Computed values

We ran r2SCAN on cubic PaAu<sub>3</sub> intermetallic (Fm-3m, cubic) and found that its net moment is 0.2 μB/atom.
When the rock-salt NbN(100)/Li<sub>2</sub>Te(110) interface is calculated with r2SCAN+rVV10 (remark: this method failed a lab check: work of separation), the work of separation is 0.899 J/m².
We ran r2SCAN+rVV10 with HSE06 band edges on 1L-LaOBr/1L-ZrS<sub>3</sub> and found that its electron barrier from the lower sheet into the upper is 2.25 eV.
We ran r2SCAN+rVV10 with HSE06 band edges on SiO<sub>2</sub>(101) (P4<sub>1</sub>2<sub>1</sub>2) on top of B(10-11), fit 3 and found that its valence offset (film less substrate) is -5.72 eV and its conduction offset (film less substrate) is -0.222 eV.
We ran r2SCAN+rVV10 on the HoMg(100)/AgYTe<sub>2</sub>(100) interface and found that its shortest distance across is 2.89 Å and its interface dipole is -1.66 eV.
When Fm-3m Pd(111) on Cc Cu2SiS3(010), fit 2 is calculated with r2SCAN+rVV10 with HSE06 band edges (remark: this method failed a lab check: a barrier's change between two metals on one substrate), the electron barrier is 1.42 eV and the hole barrier is 1.09 eV.
When the junction between GaSb and In<sub>0.1875</sub>Al<sub>0.8125</sub>As<sub>0.25</sub>Sb<sub>0.75</sub>, (001) orientation, at the in-plane lattice constant of GaSb is calculated with HSE06 with spin–orbit coupling, the electron barrier from the first layer into the second is 0.391 eV, the hole barrier from the first layer into the second is 0.480 eV, the calculated first layer's gap is 0.589 eV and the calculated second layer's gap is 1.46 eV.
When a-ZrO<sub>2</sub> covered by W<sub>3</sub>Pt is calculated with r2SCAN (remark: a learned potential made the glass), the work function of the parted electrode is 4.39 eV and the unrelaxed work of separation is 2.99 J/m².
When P21/c LaTaO4(100) on Fd-3m Ge(110) is calculated with r2SCAN+rVV10 with HSE06 band edges, the valence offset (film less substrate) is -4.09 eV and the conduction offset (film less substrate) is 0.239 eV.
When InGaO<sub>3</sub>(10-12) on top of PbTe(100) is calculated with r2SCAN+rVV10 with HSE06 band edges, the valence offset (film less substrate) is -3.66 eV and the conduction offset (film less substrate) is -0.746 eV.
When bilayer TaNi<sub>2</sub>Te<sub>2</sub> is calculated with r2SCAN+rVV10, the normal stiffness is 49.2 GPa/nm, the shear stiffness is 16.5 GPa/nm and the gap between the layers' outermost nuclei is 3.28 Å.
When the Bi<sub>12</sub>GeO<sub>20</sub>(110)/ferroelectric orthorhombic HfO<sub>2</sub>(110) interface is calculated with r2SCAN+rVV10, the work of separation is 1.72 J/m², the shortest distance across is 2.09 Å and the interface dipole is -0.531 eV.
When single-layer SnO supported on 1T-TaS<sub>2</sub> is calculated with r2SCAN+rVV10, the unrelaxed work of separation is 0.243 J/m², the spacing is 3.47 Å, the work function of the contact is 5.19 eV and the change of vacuum level on adding the sheet is -0.304 eV.
We ran r2SCAN on trigonal Sc<sub>2</sub>HfN<sub>3</sub> (scandium hafnium nitride) (P-3m1, trigonal) and found that its volume is 11 Å³/atom.
We ran r2SCAN+rVV10 on the YB<sub>6</sub>(110)/ThOS(001) interface (remark: this method failed a lab check: work of separation) and found that its work of separation is 0.939 J/m².
We ran r2SCAN on AlSiCN (P3m1) and found that its strain at the best match to Si(111) that keeps its symmetry is 7.9 %, its smallest cell that fits Si(111) within 2% is 154 Å², its strain at the best simple match to Si(111) that keeps its symmetry is 24.6 % and its strain at the best simple match to Si(111) is 24.6 %.
We ran r2SCAN on a (210)-oriented surface of tetragonal HfZrN<sub>2</sub> (hafnium zirconium nitride) (P4/mmm, tetragonal) and found that its work function is 2.4 eV.
When the hexagonal BN(0001)/Bi<sub>2</sub>O<sub>2</sub>Te(101) interface, fit 3 is calculated with r2SCAN+rVV10, the work of separation is 0.335 J/m², the shortest distance across is 3.25 Å and the interface dipole is -0.258 eV.
When Fm-3m Pt(100) on I4/mmm Ba2ZrS4(001) is calculated with r2SCAN+rVV10 with HSE06 band edges (remark: this method failed a lab check: a barrier's change between two metals on one substrate), the electron barrier is -0.499 eV and the hole barrier is 1.86 eV.
When PbSe(111) on top of CaAgAs(10-10) is calculated with r2SCAN+rVV10 with HSE06 band edges, the valence offset (film less substrate) is -0.892 eV.
We ran r2SCAN+rVV10 on the InGaN<sub>2</sub>(010) [wurtzite (10-10)]/Ta<sub>3</sub>N<sub>5</sub>(110) interface and found that its work of separation is 2.46 J/m², its shortest distance across is 2.11 Å and its interface dipole is -0.791 eV.
We ran r2SCAN+rVV10 on the Cu<sub>6</sub>Sn<sub>5</sub>(100)/InP(110) interface and found that its shortest distance across is 2.25 Å and its interface dipole is -0.0615 eV.
We ran r2SCAN+rVV10 on the NbB(010)/monoclinic BiVO<sub>4</sub>(010) interface and found that its shortest distance across is 1.97 Å and its interface dipole is -1.00 eV.
When BaCdSbF (P4/nmm) is calculated with HSE06, the complexity factor of the holes in HSE06 is 3.2, the hole mass in HSE06, in the lightest direction is 0.27 mₑ, the least vertical distance from the holes' band to the next, near its edge, in HSE06 is 0.36 eV, the assured complexity factor of the holes in HSE06 is 3.2 and the assured density-of-states mass of the holes in HSE06 is 0.88 mₑ.
When CdO(100) on top of Cu<sub>2</sub>ZnSnS<sub>4</sub>(001) is calculated with r2SCAN+rVV10 with HSE06 band edges, the valence offset (film less substrate) is -0.582 eV and the conduction offset (film less substrate) is -1.03 eV.
When Ge(100) on top of BaMoO<sub>4</sub>(001) is calculated with r2SCAN+rVV10 with HSE06 band edges, the valence offset (film less substrate) is 4.97 eV and the conduction offset (film less substrate) is 0.112 eV.
We ran r2SCAN+rVV10 on the BaTe(100)/Sc<sub>2</sub>O<sub>2</sub>S(0001) interface and found that its work of separation is 0.418 J/m², its shortest distance across is 2.84 Å and its interface dipole is -0.262 eV.
We ran HSE06 with spin–orbit coupling on the junction between In<sub>x</sub>Ga<sub>1−x</sub>As (x = 0.25) and In<sub>x</sub>Ga<sub>1−x</sub>As (x = 0.375), (001) orientation, at the in-plane lattice constant of In<sub>0.125</sub>Al<sub>0.875</sub>As and found that its electron barrier from the first layer into the second is -0.0787 eV, its hole barrier from the first layer into the second is -0.0412 eV, its calculated first layer's gap is 0.908 eV and its calculated second layer's gap is 0.788 eV.
We ran r2SCAN+rVV10 with HSE06 band edges on ZnGa<sub>2</sub>O<sub>4</sub>(100) on top of FeAs<sub>2</sub>(101) and found that its valence offset (film less substrate) is -2.78 eV and its conduction offset (film less substrate) is 0.316 eV.
When the Ti(10-11)/Nb<sub>3</sub>Te(110) interface is calculated with r2SCAN+rVV10, the work of separation is 4.58 J/m², the shortest distance across is 2.50 Å and the contact potential is 0.346 eV.
We ran r2SCAN+rVV10 with HSE06 band edges on Fm-3m HfO2(111) on Pmmm KAuO2(011) and found that its valence offset (film less substrate) is -0.678 eV and its conduction offset (film less substrate) is 1.85 eV.
We ran r2SCAN+rVV10 with HSE06 band edges on 1L-PtSe<sub>2</sub>/1L-HfNCl and found that its electron barrier from the lower sheet into the upper is -0.00234 eV.